Computed values

DFT-r2SCAN gives a freestanding [110]-oriented nanowire, 0.55 nm in diameter, of cubic silver (space group Fm3̄m) (4 atoms per repeat, 300 K, current along the wire) (remark: not checked against measurements) a ballistic conductance G with a rigid -0.2 eV shift of the Fermi level of 2.97 G₀, a ballistic conductance G with a rigid -0.1 eV shift of the Fermi level of 3.00 G₀, a ballistic conductance G with a rigid +0.1 eV shift of the Fermi level of 3.00 G₀ and a ballistic conductance G with a rigid +0.2 eV shift of the Fermi level of 3.04 G₀.
transition-state theory on r²SCAN+rVV10 gives the reaction C6H6 → C6H5* + H* (by C-H scission) on clean (0001) facet of Ru (1.01 nm² cell, gas at 10 Pa) (remark: this method missed its lab check on sticking probabilities; assumes that the H is carried off) a log10 of the net rate per site in s⁻¹ at 150 °C, for this reaction in the absence of competing ones of 3.9, a log10 of the net rate per site in s⁻¹ at 250 °C, for this reaction in the absence of competing ones of 4.4, a log10 of the net rate per site in s⁻¹ at 350 °C, for this reaction in the absence of competing ones of 4.4 and a log10 of the net rate per site in s⁻¹ at 450 °C, for this reaction in the absence of competing ones of 4.3.
DFT-PBEsol predicts that Ta2 cluster on Cu(100) (lowest form found, unreacted with the surface) (remark: the same calculation in r2SCAN+rVV10 missed its lab check) has a −E_form per atom of the adsorbed cluster, relative to isolated adatoms (positive = stable) of 1.10 eV, an energy to remove one atom from the cluster as an isolated adatom of 2.20 eV, a formation energy per atom relative to the bulk metal of 2.57 eV and an Eb = (E_slab + n E_atom − E_cluster/slab)/n of 6.36 eV.
DFT-r2SCAN gives a carbon-for-oxygen substitution in monoclinic hafnium oxide (threefold O site, charge -2) a d(C–Hf) to the closest Hf atom of 2.01 Å, a C–Hf stretching force constant for the nearest Hf atom of 16.2 eV/Å², a distance between C and its 2nd closest neighboring Hf atom of 2.02 Å, a radial C–Hf force constant kr (2nd closest neighbouring Hf atom) of 14.2 eV/Å², an interatomic distance r(C–Hf) to the 3rd closest Hf atom of 2.07 Å and a C–Hf stretching force constant for the 3rd nearest Hf atom of 10.1 eV/Å².
DFT (LDA) predicts that Al-doped rutile TiO₂ with 2 Al replacing Ti and 1 O vacancy per 16 formula units (lowest arrangement found, (001) film at 0% biaxial strain, space group Fmm2, the ideal rutile cell's axes a ≤ b) (remark: not checked against measurements; functionals disagree on whether it's polar; undoped rutile TiO2 comes out much too soft; includes local shifts around the defects) has an average polar displacement of Ti along a of 0.034 Å, a mean polar displacement Δ_Ti along b of 0.034 Å and a c component of the average Ti polar displacement of 0.000 Å.
DFT-r2SCAN gives Zn-doped Rh Σ5 (310)[001] symmetric tilt grain boundary (fcc) (one solute atom per 0.91 nm²) (remark: this method missed its lab check) a segregation energy at the most stable site, relative to a substitutional site in bulk Rh (negative = favorable segregation) of -0.15 eV.
detailed balance with unit sticking on optB88-vdW//rev-vdW-DF2 gives CH₂CCHCCH(ads) on RuAl(100) with Al termination (remark: the same calculation in rev-vdW-DF2 missed its lab check on binding energies) a log10 k_des(200 °C) in s⁻¹ of -10.5, a log10 k_des(300 °C) in s⁻¹ of -5.1 and a log10 k_des(400 °C) in s⁻¹ of -1.4.
transition-state theory on rev-vdW-DF2//r²SCAN+rVV10 gives the reaction Ge2H6 → GeH2(GeH3)* + H* (opening one of the surface's Si-Si bonds) on silicon (100) surface, 2×1 dimer reconstruction, with one chlorine atom on each dimer atom (1.18 nm² cell, gas at 10 Pa) (remark: this method missed its lab check on sticking probabilities; a lower path may exist; with estimated vibrations) a log10 of the first-order rate constant for reaction of the adsorbed species, in s⁻¹, at 250 °C of -7.8.
rev-vdW-DF2 predicts that decomposition of surface-bound Mo(cyclo-CCHCHCHCH) to adsorbed Mo and adsorbed cyclo-CCHCHCHCH on molybdenum (111) (remark: the saddle has no imaginary mode on a rigid slab) has a molybdenum-carbon distance in the activated complex (bond being broken) of 2.76 Å, a q_Bader(ads) at the TS of -1.12 e and an E_ZPE(TS) − E_ZPE(IS) of -0.03 eV.
rev-vdW-DF2 predicts that OH adsorbed on C54-TiSi₂(111) with Si termination has a net Bader charge of the adsorbate of -0.82 e, a change in work function due to adsorption of one adsorbate per 1.36 nm² of -0.17 eV and a highest adsorbate normal-mode frequency (harmonic approximation) of 3582 1/cm.
transition-state theory on r²SCAN+rVV10 gives the reaction SiH2Cl2(g) → SiHCl2* + H* (dissociative adsorption) at the two atoms of one dimer (bare Si and bare Si) on clean Si(001)-2x1, one P in the nearest non-bonded like site of the top layer (2.36 nm² cell) (remark: this method missed its lab check on barriers) a log10 of the rate constant in s⁻¹ from the adsorbed state at 800 °C of 10.4 and a log10 of the rate constant in s⁻¹ from the adsorbed state at 1000 °C of 10.5.
DFT (LDA) predicts that polar orthorhombic (Pca21) HfO₂ with Ca on 6.25% of the cation sites and Mo on 6.25% of the cation sites (stress-free, one quasi-random Hf28Ca2Mo2O64 cell, uniform polarization reversal through the tetragonal structure) (remark: not checked against measurements) has an energy barrier to polarisation reversal, ΔEb of 44.1 meV per formula unit, a total energy change on polarization reversal with the dopant configuration frozen of -8.0 meV per formula unit and a c-axis spontaneous polarization, half the polarization change on switching of 56.5 μC/cm².
rev-vdW-DF2 predicts that an antiparallel bilayer of ZrS2 on GaSe midway between AbbA BaC and AbbA CbA stacking (sites lettered from the bottom, anions in capitals, strained to a common lattice) (remark: not checked against measurements) has an out-of-plane potential difference (top minus bottom, in vacuum) of -89.4 mV.
transition-state theory on ωB97M-V//r²SCAN+rVV10 predicts that the reaction O-H* + Ru(cymene)(chd) → O-Ru(cymene)(chd·H)* (Ru(cymene)(chd) = (1,3-cyclohexadiene)(p-cymene)ruthenium) at a full inhibitor layer of (dimethylamino)trimethylsilane (bound by SiMe3(NMe2) + H* → SiC3H9* + C2H7N; 2.8 per nm²), less one molecule per cell, on amorphous SiO2 with 4.1 OH per nm² (1.45 nm² cell, gas at 10 Pa) (remark: not checked against measurements; an unconfirmed saddle; one patch of a glass that a learned potential made; the slab has a lower form; with estimated vibrations) has an Arrhenius parameter Ea for the rate constant from the adsorbed state at 250 °C of 1.16 eV, a log10 of the first-order rate constant for reaction of the adsorbed species, in s⁻¹, at 250 °C of 0.8, a log10 of the rate constant of the reverse reaction in s⁻¹ at 250 °C of 8.8 and a log10(r_fwd / s⁻¹) per site at 250 °C, reverse reaction neglected of -4.9.
DFT-r2SCAN gives a zirconium-for-titanium substitution in cubic perovskite strontium titanate a d_min(Zr–O), q = 0 of 2.04 Å and a displacement of Zr from the lattice site in charge state 0 of 0.00 Å.
DFT-r2SCAN predicts that Hf₀.₅Zr₀.₅O₂ (polar orthorhombic Pca2₁) doped with Ba on 3.12% of the cation sublattice and charge-balanced by vacancies on 1.56% of O sites ((111) film at +3% biaxial strain, one quasi-random Zr16Hf15BaO63 cell, single domain, axis 1 the long one and 3 along the polarization as counted from fluorite) (remark: not checked against measurements) has an elastic tensor component C44 of 71 GPa, an elastic tensor component C55 of 17 GPa and an elastic tensor component C66 of 76 GPa.
HSE06 on r²SCAN geometries predicts that an O atom (bonded to 1 In, 1 Ga and 2 Zn at 1.90 to 2.17 Å) in amorphous InGaZnO4 (cooled at 270 K/ps) (defect-free, quenched sample 2) (remark: such values missed their lab check; a learned potential made the glass) has a ¹⁷O quadrupole coupling constant (C_Q) of 2.92 MHz.
HSE06 (partly with r²SCAN force constants) + T-matrix and Boltzmann transport gives a tungsten-for-carbon substitution in 3C-silicon carbide (charge +2, W relaxed off the site, no free-carrier scattering, 1e20 defects/cm³) (remark: the same calculation in r2SCAN missed its lab check on dopants that give free carriers; the defect's scattering is probably a little low; may not be converged in the phonon mesh; from a small supercell, whose images affect the defect strongly) a κ_lat at 300 K with boundary scattering (L = 20 nm) of 26.3 W m-1 K-1, a κ_lat at 300 K with boundary scattering (L = 100 nm) of 49.2 W m-1 K-1 and a κ_lat at 300 K with boundary scattering (L = 1000 nm) of 68.9 W m-1 K-1.
r²SCAN with semicore states predicts that an In atom (bonded to 6 O at 2.03 to 2.26 Å) in In₂O₃ in the amorphous state (defect-free, quenched sample 1) (remark: such values missed their lab check, which had only other elements; a learned potential made the glass; the sign means little, as η is near 1) has a ¹¹⁵In NQCC (C_Q) of 185 MHz.
ωB97M-V/SMD//B3LYP-D4 gives the aqueous-phase hydrolysis of the Ge-Si linkage by water in the Ge(OH)₂F-SiH₃ cluster representing SiGe (3 further explicit waters, in pure water, an alternative to the lowest path found, associative path) (remark: this method missed its lab check; the vibrations don't confirm a saddle; ωB97M-V's barriers for Ge and SiGe are far above those from measured etch rates) a largest free energy barrier at 25 °C measured from the reactants or any preceding minimum of 187.4 kJ/mol.
harmonic transition-state theory on rev-vdW-DF2 predicts that the bond-breaking step that turns adsorbed CH₃N(CH₃)CH₂CHN(CH₃)CH₃ into adsorbed CH₃N(CH₃)CH₂CN(CH₃)CH₃ plus hydrogen adatom on Al/Ni-terminated NiAl(110) (remark: this method missed its lab check on barriers) has a base-10 logarithm of the forward reaction rate constant in s⁻¹ at 200 °C of 4.8, a base-10 logarithm of the forward reaction rate constant in s⁻¹ at 300 °C of 6.3, a base-10 logarithm of the forward reaction rate constant in s⁻¹ at 400 °C of 7.4 and a log10 of the reverse rate constant in s⁻¹ at 300 °C, per site at unit coverages of 7.1.
ωB97M-V//ωB97X-D3(BJ) predicts that the gas-phase dissociative electron attachment e⁻ + Si(SiH3)Cl3 → Si(SiH3)Cl2⁻ + Cl (remark: not checked against measurements) has a thermochemical reaction threshold ΔE(0 K) of 2.11 eV.
scalar-relativistic ωB97M-V gives an isolated pair of neutral Mg and Os atoms (lowest electronic state found, relative to the separate atoms) (remark: not checked against measurements) an interaction energy ΔE_int at 0.25 Å of 8632.4 eV, an interaction energy ΔE_int at 0.3 Å of 5493.3 eV, an interaction energy ΔE_int at 0.35 Å of 3676.3 eV, an interaction energy ΔE_int at 0.4 Å of 2561.5 eV, an interaction energy ΔE_int at 0.45 Å of 1831.8 eV and an interaction energy ΔE_int at 0.5 Å of 1328.3 eV.
DFT-r2SCAN predicts that an O atom (bonded to 1 In and 2 Ga at 1.82 to 2.18 Å) in amorphous In-Ga-Zn oxide (In:Ga:Zn = 2:3:1) (defect-free, quenched sample 1) (remark: such values missed their lab check; a learned potential made the glass) has a ¹⁷O quadrupole coupling constant (C_Q) of 4.65 MHz and an asymmetry parameter η of the electric field gradient tensor of 0.56.
HSE06 (partly with r²SCAN force constants) + T-matrix and Boltzmann transport predicts that substitutional yttrium in germanium (charge -1, Y relaxed off the site, no free-carrier scattering) (remark: the same calculation in r2SCAN missed its lab check on dopants that give free carriers; from a small supercell, whose images affect the defect strongly; rough, as an atom is too loosely held to be harmonic) has a phonon thermal conductivity at 300 K and a defect density of 1 × 10¹⁷ cm⁻³ of 65.9 W m-1 K-1, a lattice thermal conductivity at 300 K for a defect concentration of 1 × 10¹⁸ cm⁻³ of 62.5 W m-1 K-1, a lattice thermal conductivity κl (300 K, 1e19 defects/cm³) of 49.0 W m-1 K-1 and a phononic thermal conductivity at 300 K with 1 × 10²⁰ defects per cubic centimeter of 23.4 W m-1 K-1.
transition-state theory on optB88-vdW//r²SCAN+rVV10 predicts that the reaction Ru(tmm)(CO)3 → C7H5O3Ru* + H* (by C-H scission; Ru(tmm)(CO)3 = tricarbonyl(trimethylenemethane)ruthenium) at a full inhibitor layer of acetic acid (bound by AcOH → C2H3O2* + ½ H2; 7.4 per nm²) on clean (110) facet of W (1.48 nm² cell, gas at 10 Pa) (remark: not checked against measurements; from a constrained structure, not a true saddle; the final products' energy is unknown; the inhibitors move aside, over an unknown barrier; with estimated vibrations) has a log10 of the net rate per site in s⁻¹ at 150 °C, for this reaction in the absence of competing ones of -58.8, a log10 of the net rate per site in s⁻¹ at 250 °C, for this reaction in the absence of competing ones of -48.3 and a log10 of the net rate per site in s⁻¹ at 350 °C, for this reaction in the absence of competing ones of -41.0.
PBE0-D4//rev-vdW-DF2 gives gaseous CuC9H20N3 in the saturated vapor over solid Cu2(iPr-guan)2 (molecular crystal, space group C2221, 2 formula units per primitive cell) (remark: the same calculation in rev-vdW-DF2 missed its lab check on differences between like compounds; melting and decomposition are ignored; this method overstates metal-organics' vapor pressures, on average over tenfold) an amount fraction at the temperature at which the equilibrium vapour pressure is 1 Torr of 1.5e-23.
LAK on r²SCAN geometries gives InAs (F-43m) with 6.25% of the In atoms replaced by Si (1.1×10²¹ cm⁻³) (periodic array of neutral dopants, at the undoped r2SCAN+rVV10 lattice, no spin-orbit coupling) (remark: not checked against measurements) a rigid-band Fermi level above the CBM of the pristine host at the same electron density of 1.318 eV and a DOS at the Fermi level in the rigid-band approximation (undoped host, same electron density) of 5.4e+21 per eV per cm³.
HSE06 on r²SCAN+rVV10 geometries gives Ce-substituted α-PbO₂-type TiO₂ (1 Ce_Ti per 8 f.u.) (stress-free, space group C2) (remark: not checked against measurements; the α-PbO2-type cell is partly reconstructed; the α-PbO2-type cell's phonons weren't tested) a calculated E_gap of 3.83 eV.
rev-vdW-DF2 gives the bond-breaking step that turns adsorbed AlH(CH₃)₂F into adsorbed AlH(CH₃)₂ plus fluorine adatom on Al/Rh-terminated RhAl(110) (remark: this method missed its lab check; a pose with a barely broken bond is lower) an activation barrier relative to the adsorbed reactant of 0.74 eV.
optB88-vdW//rev-vdW-DF2 gives the OH adlayer on the Ni/Si-terminated NiSi(010) surface (b < a < c) (1.16 nm² cell) (remark: not checked against measurements) an adsorbate formation energy averaged over the layer, 0.9 nm⁻², with chemical potentials set by H₂O(g) and H₂(g) of -1.26 eV and an adsorbate formation energy averaged over the layer, 6.9 nm⁻², with chemical potentials set by H₂O(g) and H₂(g) of -1.44 eV.
scalar-relativistic ωB97M-V predicts that the zinc–bismuth neutral-atom pair in isolation (lowest electronic state found, relative to the separate atoms) (remark: not checked against measurements; lacks spin-orbit coupling, which matters here) has an interaction energy ΔE_int at 1.1 Å of 132.4 eV, an interaction energy ΔE_int at 1.2 Å of 84.34 eV, an interaction energy ΔE_int at 1.3 Å of 54.26 eV, an interaction energy ΔE_int at 1.4 Å of 35.25 eV, an interaction energy ΔE_int at 1.5 Å of 23.03 eV and an interaction energy ΔE_int at 1.6 Å of 15.07 eV.